Simulation summary

Task: estimate the LDA result for the (100) facet of monoclinic NiAl2 (C2/m) (12.8 Å thin film).
Answer: specific surface energy 1.3 J m-2

Q: What does HISS give for the (11-20) facet of trigonal Ru3CuAl2 (P-3m1) (6.3 Å thin film) (remark: doubtful: it includes the strain energy of another functional's geometry)?
A: The specific surface energy is 2.4 J m-2.

Q: What does WC give for the (111) facet of cubic Rb2RuI6 (Fm-3m) (6.4 Å thin film) (remark: doubtful: it includes the strain energy of another functional's geometry)?
A: The specific surface energy is 0.1 J m-2.

Task: estimate the r2SCAN+rVV10 result for the (110) facet of tetragonal Co2CuAl4 (I4/mmm) (9.8 Å thin film) (remark: doubtful: it includes the strain energy of another functional's geometry).
Answer: specific surface energy 1.7 J m-2

Task: estimate the HSEsol result for the (100) facet of tetragonal AgCuIn2Se4 (I-42m) (5.9 Å thin film) (remark: doubtful: it includes the strain energy of another functional's geometry).
Answer: specific surface energy 0.8 J m-2

Q: What does PBEsol give for the (001) facet of tetragonal ZrIr4Sn6 (I-42m) (9.6 Å thin film)?
A: The specific surface energy is 1.1 J m-2.

Q: What does HSE06 give for the (100) surface of WCo2Ni (I-4m2) (7.1 Å film) (remark: doubtful: it includes the strain energy of another functional's geometry)?
A: The specific surface energy is 2.6 J m-2.

Task: estimate the PBEsol result for the (110) facet of cubic CaZn (Pm-3m) (10.2 Å thin film).
Answer: specific surface energy 0.7 J m-2